First-principles data

When Ta₃Mn₃C (P4/mmm) is calculated with r²SCAN, the bulk modulus K is 150 GPa. We ran r²SCAN on Zn₃HfO₅ (Pnma) and found that its volume per atom is 11.7 Å^3/atom. When CuAuGeSe₃ (P2₁/c) is calculated with r2SCAN+rVV10, the ρ is 6.90 g/cc, the decomposition energy ΔE_d (compound minus competing phases) is 40 meV/atom and the cohesive energy is 3.56 eV atom⁻¹. We ran r²SCAN on lithium sodium tetraborate (Fdd2) and found that its magnetic moment per atom is 0.00 μB/atom. We ran r2SCAN+U on Fe₂₀TiO₃₂ (R32) and found that its calculated minimum direct band gap is 2.16 eV. When ZnIrMoS₄ (Imm2) is calculated with r²SCAN, the volume per atom is 18.2 Å^3/atom. When the (201) L10 NiPt surface is calculated with r²SCAN, the E_surf is 2.01 J/m^2. When Y₂Co₃Zn₁₄ (R3̄m) is calculated with r²SCAN, the ρ is 7.47 g/cc, the decomposition energy ΔE_d (compound minus competing phases) is 14 meV/atom, the cohesive energy is 2.51 eV atom⁻¹ and the electronic DOS g(E_F) is 0.42 per eV per atom. When Zr₂AlSb₂ (Cmce) is calculated with r2SCAN+rVV10, the formation energy from the elements is -0.60 eV atom⁻¹. When CoNb4SiTe2Se2 (Ibam) is calculated with r2SCAN+rVV10, the magnetic moment per atom is 0.00 μB/atom. We ran r²SCAN on antiperovskite Er3InC (Pm-3m) and found that its bulk modulus K is 89 GPa. We ran r2SCAN+rVV10 on GaSi₂Sb (Cc) and found that its magnetic moment per atom is 0.00 μB/atom.